Calculated properties

| compound | case | method | remark | result |
|---|---|---|---|---|
| α-cristobalite SiO2(101) slab with single (Q3) silanols at a coverage of 4.9 nm⁻² | C atom (in C12H15HfO; bonded to H, 2 C and Hf; one of 8 alike) of the adsorbed product of the step O-Hf(MeCp)2(OMe)* + H2O → O-Hf(MeCp)2(OH)* + MeOH (earlier: Hf(MeCp)2Me(OMe) binds at O-H and loses Me as CH4), adsorbate coverage of 0.61 per nm² | HSE06 ΔSCF on r²SCAN+rVV10 geometries | its lab check passed, but had no case like this; the product may have lower forms | C 1s XPS peak position on a binding-energy scale zeroed at the adsorbate-free surface's vacuum level and calibrated with one measured line 290.31 eV |
| clean α-Al2O3(0001) | C atom (in C6H18N3Zr; bonded to 3 H and N; C-N 1.47 Å; one of 5 alike) of reacted ZrCp(NMe2)3 (split into C6H18N3Zr (on Al and O) and C5H5 (on Al)), adsorbate coverage of 0.73 per nm² | PBEsol ΔSCF on r²SCAN+rVV10 geometries | its lab check passed, but had no case like this; other products may be lower | C 1s XPS peak position on a binding-energy scale zeroed at the adsorbate-free surface's vacuum level and calibrated with one measured line 290.85 eV |
| clean monoclinic HfO2(-111) surface | C atom (bonded to 3 H and C; 2.2 Å above the adsorbate-free surface's top heavy atom; one of 2 alike) of intact adsorbed GaEt3, adsorbate coverage of 0.76 per nm² | r²SCAN ΔSCF on r²SCAN+rVV10 geometries | its lab check passed, but had no case like this | C 1s XPS peak position on a binding-energy scale zeroed at the adsorbate-free surface's vacuum level and calibrated with one measured line 289.28 eV |
| clean TiN(100) slab | C atom (in C9H17HfN2; bonded to 3 H and N; one of 4 alike) of the adsorbed product of the step HfCp(NMe2)3 → Hf(C5H5)(NMe2)2* + NMe2*, adsorbate coverage of 0.86 per nm² | r²SCAN ΔSCF on r²SCAN+rVV10 geometries | its lab check passed, but had no case like this; the program warned about the relaxation's electronic state; the product may have lower forms; the hole is probably overscreened in this small cell | binding energy Eb of the carbon 1s level with respect to the Fermi energy after calibration to one experimental line 286.59 eV |
| pristine (001) facet of C54-type TiSi2 | C atom (bonded to H and 2 C) of intact adsorbed pyrrole, adsorbate coverage of 0.64 per nm² | RPBE ΔSCF on r²SCAN+rVV10 geometries | its lab check passed, but had no case like this; the thin slab distorts; the surface is metastable, as it has a lower form | binding energy Eb of the carbon 1s level with respect to the Fermi energy after calibration to one experimental line 284.52 eV |
| amorphous InGaZnO4 with 6.9 OH per nm² | C atom (bonded to 3 H and C) of intact adsorbed EtOH, coverage 0.86 per nm² | HSE06 ΔSCF on r²SCAN+rVV10 geometries | its lab check passed, but had no case like this; one small patch, and a learned potential made the glass; the surface is metastable, as it has a lower form | C 1s XPS peak position on a binding-energy scale zeroed at the adsorbate-free surface's vacuum level and calibrated with one measured line 289.94 eV |
| Si(100)-(2×1), with one H on each dimer atom | C atom (in C3H7Cl2Si; bonded to 3 H and C) of the adsorbed product of the step Si-H* + Si(nPr)Cl3 → Si-Si(nPr)Cl2* + HCl, coverage 0.85 per nm² | r²SCAN ΔSCF on r²SCAN+rVV10 geometries | its lab check passed, but had no case like this; the product may have lower forms | C 1s XPS peak position on a binding-energy scale zeroed at the adsorbate-free surface's vacuum level and calibrated with one measured line 289.33 eV |
| gaseous N,N'-di-tert-butylacetamidine (HtBu-amd) | C atom (bonded to 3 H and C; C-C 1.53 Å; the 3rd highest in binding energy of 3 such; one of 2 alike), isolated-molecule calculation | HSE06 ΔSCF on r²SCAN+rVV10 geometries | - | C 1s ionization potential (IP, relative to vacuum, aligned to one experimental line) 289.83 eV; EB(C 1s) − EB(C 1s of C bonded to 4 H in gas-phase CH4) -1.01 eV |
| gaseous (tert-butylimido)tris(diethylamido)niobium (Nb(NtBu)(NEt2)3) | C atom (bonded to N and 3 C), isolated molecule | RPBE ΔSCF on r²SCAN+rVV10 geometries | its lab check passed, but lacked some of these elements | C 1s ionization potential (IP, relative to vacuum, aligned to one experimental line) 290.75 eV; EB(C 1s) − EB(C 1s of C bonded to 4 H in gas-phase CH4) -0.09 eV |
| Mo(110)-(2×1)-O (θ = 1/2, 3-fold hollow sites) | C atom (in C2H8NSi; bonded to 3 H and N; one of 2 alike) of reacted SiH3(NMe2) (split into C2H8NSi (on Mo and O) and H (on Mo)), adsorbate coverage of 0.89 per nm² | PBEsol ΔSCF on r²SCAN+rVV10 geometries | its lab check passed, but had no case like this; other products may be lower | binding energy Eb of the carbon 1s level with respect to the Fermi energy after calibration to one experimental line 285.70 eV |
| Ru(0001), with a quarter layer of O in hcp hollows (2×2) | C atom (bonded to 3 H and N; one of 8 alike) of intact adsorbed Ti(NMe2)4, coverage 0.99 per nm² | r²SCAN ΔSCF on r²SCAN+rVV10 geometries | its lab check passed, but had no case like this | binding energy Eb of the carbon 1s level with respect to the Fermi energy after calibration to one experimental line 285.23 eV |
| bare NiAl(110) | C atom (bonded to H and 2 C; one of 4 alike) of intact adsorbed benzotriazole, coverage 1.08 per nm² | PBEsol ΔSCF on r²SCAN+rVV10 geometries | its lab check passed, but had no case like this | binding energy Eb of the carbon 1s level with respect to the Fermi energy after calibration to one experimental line 284.56 eV |
| clean Ta(110) | C atom (in C2H3O; bonded to O and C, and to 3 Ta of the surface) of reacted acetic acid (split into C2H3O (on Ta) and OH (on Ta)), adsorbate coverage of 0.81 per nm² | r²SCAN ΔSCF on r²SCAN+rVV10 geometries | other products may be lower | binding energy Eb of the carbon 1s level with respect to the Fermi energy after calibration to one experimental line 284.63 eV |
| clean RuAl(110) slab | C atom (bonded to O and Cr; one of 2 alike) of intact adsorbed Cr(CO)6, adsorbate coverage of 1.00 per nm² | r²SCAN ΔSCF on r²SCAN+rVV10 geometries | its lab check passed, but had no case like this; at best metastable, as a reacted form is lower | binding energy Eb of the carbon 1s level with respect to the Fermi energy after calibration to one experimental line 285.61 eV |
| gaseous (1,5-cyclooctadiene)dimethylplatinum (PtMe2(cod)) | C atom (bonded to 3 H and Pt; one of 2 alike), isolated-molecule calculation | HSE06 ΔSCF on r²SCAN+rVV10 geometries | its lab check passed, but lacked some of these elements | C 1s ionization potential (IP, relative to vacuum, aligned to one experimental line) 288.74 eV; EB(C 1s) − EB(C 1s of C bonded to 4 H in gas-phase CH4) -2.10 eV |
| hydroxylated wurtzite ZnO(0001) (5.6 bridging OH/nm²) | C atom (in C2H5O; bonded to 3 H and C) of reacted EtOH (split into C2H5O (on Zn) and H (on O)), adsorbate coverage of 0.92 per nm² | HSE06 ΔSCF on r²SCAN+rVV10 geometries | the slab has an unscreened polarization field; the slab's own field lowers the top's lines by roughly 0.2 eV against the substrate's; other products may be lower | C 1s XPS peak position on a binding-energy scale zeroed at the adsorbate-free surface's vacuum level and calibrated with one measured line 288.29 eV |